compound	space group	theory	result
Ba<sub>2</sub>AsS<sub>3</sub>Br	Pnma, orthorhombic	r2SCAN+rVV10	band center ε_3p − E<sub>VBM</sub> of occupied S states -1.76 eV; 4p-projected electron count per Br site in the occupied bands 5.8; band center ε_4p − E<sub>VBM</sub> of occupied Br states -2.45 eV
RbCmTe4	P4/nbm	r2SCAN+rVV10	band center ε_5s − E<sub>VBM</sub> of occupied Te states -11.25 eV; 5p-projected electron count per Te site in the occupied bands 4.4; band center ε_5p − E<sub>VBM</sub> of occupied Te states -2.79 eV
KPbTiCl<sub>6</sub> (potassium lead titanium chloride)	Cc, monoclinic	r2SCAN+U+rVV10	band center ε_3d − E<sub>VBM</sub> of occupied Ti states -2.53 eV; 3p-projected electron count per Cl site in the occupied bands 5.5; band center ε_3p − E<sub>VBM</sub> of occupied Cl states -3.06 eV
Tl<sub>4</sub>TeBr<sub>2</sub>	I-42d, tetragonal	r2SCAN+rVV10	band center ε_5p − E<sub>VBM</sub> of occupied Te states -1.31 eV; 4p-projected electron count per Br site in the occupied bands 5.3; band center ε_4p − E<sub>VBM</sub> of occupied Br states -2.80 eV
Rb2UI6	P2_1/c, monoclinic	r2SCAN+U	band center ε_5p − E<sub>VBM</sub> of occupied I states -1.18 eV
PdNpI<sub>6</sub> (palladium neptunium iodide)	C2/m, monoclinic	r2SCAN+rVV10	band center ε_5p − E<sub>VBM</sub> of occupied I states -1.83 eV
C8H16Cl2S2Se	C2/c	r2SCAN+rVV10	band center ε_3p − E<sub>VBM</sub> of occupied Cl states -2.16 eV
Al2SbAs	P-4m2	r2SCAN+rVV10	band center ε_4s − E<sub>VBM</sub> of occupied As states -11.12 eV; 4p-projected electron count per As site in the occupied bands 3.9; band center ε_4p − E<sub>VBM</sub> of occupied As states -2.97 eV
CdGaSbTe	R3m	r2SCAN+rVV10	band center ε_5p − E<sub>VBM</sub> of occupied Te states -2.54 eV
Rb2AgU2S6	C2/m	r2SCAN+rVV10	band center ε_5f − E<sub>VBM</sub> of occupied U states -1.41 eV; 3p-projected electron count per S site in the occupied bands 4.6; band center ε_3p − E<sub>VBM</sub> of occupied S states -2.97 eV
Rb2TlZnCl5	I4/mcm	r2SCAN+rVV10	band center ε_3d − E<sub>VBM</sub> of occupied Zn states -5.45 eV; 3p-projected electron count per Cl site in the occupied bands 5.7; band center ε_3p − E<sub>VBM</sub> of occupied Cl states -1.55 eV
RbGd2CuSe4	Cmcm	r2SCAN+rVV10	band center ε_3d − E<sub>VBM</sub> of occupied Cu states -1.81 eV; 4p-projected electron count per Se site in the occupied bands 4.8; band center ε_4p − E<sub>VBM</sub> of occupied Se states -2.66 eV
Tl2CuGeCl5	Cmc21	r2SCAN+rVV10	band center ε_4s − E<sub>VBM</sub> of occupied Ge states -7.05 eV; 4p-projected electron count per Ge site in the occupied bands 1.5; 3p-projected electron count per Cl site in the occupied bands 5.4; band center ε_3p − E<sub>VBM</sub> of occupied Cl states -4.02 eV
La<sub>4</sub>FeSb<sub>2</sub>Se<sub>10</sub>	Pbcm, orthorhombic	r2SCAN+rVV10	band center ε_5s − E<sub>VBM</sub> of occupied Sb states -9.40 eV; 5p-projected electron count per Sb site in the occupied bands 2.5; 4p-projected electron count per Se site in the occupied bands 4.6; band center ε_4p − E<sub>VBM</sub> of occupied Se states -3.15 eV
KLi2UBr6	C2/c, monoclinic	r2SCAN+U	band center ε_4p − E<sub>VBM</sub> of occupied Br states -3.27 eV
Tl<sub>4</sub>CdBr<sub>6</sub> (thallium cadmium bromide)	P4/mnc, tetragonal	r2SCAN+rVV10	band center ε_4p − E<sub>VBM</sub> of occupied Br states -1.68 eV